Within r2SCAN + Landauer transport, H at the asymmetric 82° grain boundary (-1 3 -2)/(-1 0 1) in C54 TiSi2 (lowest arrangement found, 4.97 solute atoms per nm², with a the shortest axis and c the longest) (remark: this method missed its lab check on pure metals' clean boundaries) is found to have a solute contribution to the specific grain boundary resistance of 0.1 fΩ m², a resistance-area product of 2.11 fΩ m², an average probability that an electron coming from the (-1 3 -2) grain is reflected of 56.8 %, an average probability that an electron coming from the (-1 0 1) grain is reflected of 57.8 % and a Landauer conductance per unit area of 0.2721 ×10¹⁵ S/m².
nitrogen interstitial at the Σ75 asymmetric grain boundary (3 -4 0)/(2 -11 10) in face-centered cubic copper, misorientation angle 52.2° (stability rank 64 (of 90 sites, from the most stable down) by ML interatomic potential, 1.04 solute atoms per nm² of area) was studied in r2SCAN + Landauer transport (remark: this method missed its lab check on pure metals' clean boundaries), where its solute contribution to the specific grain boundary resistance equals 0.146 fΩ m², its resistance-area product equals 0.342 fΩ m², its average electron reflection coefficient equals 28.6 % and its Landauer conductance per unit area equals 0.8344 ×10¹⁵ S/m².
B at the Σ11 (113)[1-10] symmetric tilt grain boundary in bcc Mo (interstitial, 1.01 solute atoms per nm²) was studied in LAK + Landauer transport (remark: the same calculation in r2SCAN missed its lab check on pure metals' clean boundaries; may not be converged; the boundary changed form in its last relaxation), where its solute contribution to the specific grain boundary resistance equals -0.020 fΩ m², its resistance-area product equals 0.890 fΩ m², its average electron reflection coefficient equals 51.1 % and its Landauer conductance per unit area equals 0.5746 ×10¹⁵ S/m².
Within r2SCAN + Landauer transport, magnesium replacing nickel at a Σ5 (310)[001] symmetrical tilt boundary in CsCl-structured NiAl (3.86 solutes per nm² of boundary) (remark: this method missed its lab check on pure metals' clean boundaries; the solute changed the boundary's structure; may not be converged) is found to have a solute contribution to the specific grain boundary resistance of 0.343 fΩ m², a resistance-area product of 0.918 fΩ m², an average electron reflection coefficient of 47.9 % and a Landauer conductance per unit area of 0.5217 ×10¹⁵ S/m².